At the r²SCAN+rVV10 level, a random alloy of Mn0.25Mg0.75Te [P6_3mc] shows a spin magnetisation per atom of 0.00 μB/atom.